Computed values

Ta3PdAu (I4mm) by DFT-r2SCAN => first-neighbor distance r(Ta–Pd) 2.74 Å, first-neighbor distance r(Ta–Au) 2.81 Å, nearest-neighbour Ta–Ta distance 2.83 Å
intermetallic Sc₃MgNi₈ (No. 160) by DFT-r2SCAN => nearest-neighbour Ni–Ni distance 2.39 Å, first-neighbor distance r(Sc–Ni) 2.77 Å, first-neighbor distance r(Mg–Ni) 2.81 Å
potassium europium bromide (KEuBr₃) (No. 148) by r2SCAN+rVV10 => first-neighbor distance r(Eu–Br) 2.99 Å, first-neighbor distance r(K–Br) 3.20 Å
intermetallic TiTaNbW (No. 216) by DFT-r2SCAN => first-neighbor distance r(Ta–W) 2.81 Å, first-neighbor distance r(Ti–Nb) 2.81 Å, first-neighbor distance r(Ti–Ta) 2.81 Å
ruthenium dioxide (No. 60) by DFT-r2SCAN => first-neighbor distance r(Ru–O) 1.96 Å
aluminum hafnium nitride (AlHf₄N₃) (No. 194) by DFT-r2SCAN => first-neighbor distance r(Hf–N) 2.22 Å, first-neighbor distance r(Al–Hf) 2.93 Å
yttrium magnesium titanium sulfide (YMgTiS₄) (No. 74) by DFT-r2SCAN => first-neighbor distance r(Mg–S) 2.44 Å, first-neighbor distance r(Ti–S) 2.50 Å, first-neighbor distance r(Y–S) 2.70 Å
Cs₂KU₂Si₄O₁₄ (No. 10) by r2SCAN+U => first-neighbor distance r(Si–O) 1.61 Å, first-neighbor distance r(U–O) 2.01 Å, first-neighbor distance r(K–O) 2.88 Å, first-neighbor distance r(Cs–O) 3.26 Å
rubidium thallium lead bromide (Rb₂Tl₂PbBr₆) (No. 12) by r2SCAN+rVV10 => first-neighbor distance r(Pb–Br) 3.04 Å, first-neighbor distance r(Tl–Br) 3.26 Å, first-neighbor distance r(Rb–Br) 3.38 Å
intermetallic MnFe₁₄Ga (No. 65) by DFT-r2SCAN => nearest-neighbour Fe–Fe distance 2.44 Å, first-neighbor distance r(Fe–Ga) 2.50 Å, first-neighbor distance r(Mn–Fe) 2.50 Å
strontium iridium palladium germanide (SrIrPdGe₂) (No. 119) by DFT-r2SCAN => first-neighbor distance r(Ir–Ge) 2.49 Å, first-neighbor distance r(Pd–Ge) 2.49 Å, first-neighbor distance r(Sr–Ge) 3.32 Å
yttrium iron aluminum carbide (YFe₂Al₂C) (No. 123) by DFT-r2SCAN => first-neighbor distance r(Fe–C) 1.96 Å, first-neighbor distance r(Fe–Al) 2.46 Å, first-neighbor distance r(Y–C) 2.76 Å
strontium nickel zinc germanide (SrNiZnGe₂) (No. 119) by DFT-r2SCAN => first-neighbor distance r(Ni–Ge) 2.47 Å, first-neighbor distance r(Zn–Ge) 2.47 Å, first-neighbor distance r(Sr–Ge) 3.26 Å
intermetallic Nb₁₃Pd₃ (No. 38) by DFT-r2SCAN => first-neighbor distance r(Nb–Pd) 2.74 Å, nearest-neighbour Nb–Nb distance 2.75 Å
intermetallic Nb₃PdCu (No. 107) by DFT-r2SCAN => first-neighbor distance r(Pd–Cu) 2.69 Å, first-neighbor distance r(Nb–Cu) 2.73 Å, first-neighbor distance r(Nb–Pd) 2.77 Å, nearest-neighbour Nb–Nb distance 2.80 Å
PbCoBr4 (Cmcm) by r2SCAN+U+rVV10 => first-neighbor distance r(Co–Br) 2.39 Å, first-neighbor distance r(Pb–Br) 2.99 Å